First-principles data

reaction of TiFI₃ with HI to form TiI₄ and HF in the gas phase by ωB97X-D3(BJ) → activation entropy at 298 K and 1 bar relative to the separated reactants on the singlet surface -147.0 J/(mol K), ΔZPVE from the separated reactants to the singlet TS -1.6 kJ mol⁻¹
Si(OH)₃-NHSiH₃ + H₃PO₄ reaction in water (Si–N bond breaking, silicon nitride cluster model), no extra explicit H2O, [etchant] = 1 M, associative mechanism by B3LYP-D4/C-PCM (remark: this method missed its lab check; ωB97M-V's Si-N barriers are far below those from measured etch rates) → Gibbs free energy increase at 25 °C between the two points that define the ωB97M-V barrier 19.8 kJ mol⁻¹
amorphous ternary oxide containing indium and zinc in a mole ratio of 1 to 2, In atom (bonded to 6 O and 1 H; to 6 O without the defect; 1.96 Å from the defect) at interstitial H (charge -1; as H on metal; nearest metals Zn at 1.7 Å, Zn at 2.0 Å, In at 2.0 Å, In at 2.8 Å and Zn at 3.3 Å) by LAK on r²SCAN geometries (remark: such values missed their lab check, which had only other elements; a learned potential made the glass; it may ionize in a larger cell; usually not the lowest form at this charge) → ¹¹⁵In quadrupolar coupling constant C_Q -96 MHz
amorphous In-Ga-Zn oxide (In:Ga:Zn = 1:4:1), Ga atom (bonded to 4 O; 3.30 Å from the defect) at interstitial H (charge +1; as a hydroxyl; nearest metals Zn at 2.4 Å, Ga at 2.5 Å, Ga at 2.5 Å, In at 2.7 Å and In at 2.8 Å) by HSE06 on r²SCAN geometries (remark: such values missed their lab check; a learned potential made the glass) → ⁷¹Ga NMR quadrupolar coupling parameter C_Q -13.0 MHz
amorphous ternary oxide containing indium and zinc in a mole ratio of 1 to 5, Zn atom (neighbours O at 1.98, 1.98 and 2.00 Å; H at 1.69 Å; nearest metal Zn at 2.92 Å; 1.69 Å from the defect) at an O vacancy holding two H (charge +2; as one H on metal and a hydroxyl; the missing O was bonded to 2 In and 2 Zn; nearest metals Zn at 1.9 Å, Zn at 1.9 Å, In at 2.6 Å, In at 2.9 Å and Zn at 3.3 Å) by LAK ΔSCF on r²SCAN geometries (remark: not checked against measurements; a learned potential made the glass; without the cell's charged background, about 0.2 eV higher per unit of positive charge) → XPS chemical shift ΔEb of the Zn 2p level relative to its mean in the defect-free film 0.14 eV
WSi2 (I4/mmm), (111) surface, C11b structure, 16.3 Å slab, relaxed in the 1×1 cell, cut between atomic planes 0.37 Å apart, with Si outermost on both sides, for the W atom 1.80 Å below the outermost atom by r2SCAN → vertical shift from the bulk lattice site (positive towards the vacuum) -0.15 angstrom, in-plane displacement from the bulk position 0.05 angstrom, partial charge from Bader analysis 0.08 e, nearest W–Si separation 2.482 angstrom
sphalerite-structure GaN:(Li,Ti) with 12.5 at.% Li and 25 at.% Ti relative to all cations, fully relaxed, single Ga₃₀Ti₁₂Li₆N₄₈ SQS by r²SCAN+rVV10 → average Bader charge of Ga 1.63 e, average Bader charge of Li 0.87 e, average Bader charge of Ti 2.02 e, average Bader charge of N -1.64 e
ZnO, O-site Br, q = +1, defect density 1×10²⁰ cm⁻³, without phonon-carrier scattering by r²SCAN + T-matrix and Boltzmann transport (remark: this method missed its lab check on dopants that give free carriers; the defect's scattering is probably a little low; the longest shear waves are probably too slow) → ⟨τph-def⁻¹⟩ at 0.5 THz (IFC perturbation only) 0.011 ns⁻¹, ⟨τph-def⁻¹⟩ at 1 THz (IFC perturbation only) 0.22 ns⁻¹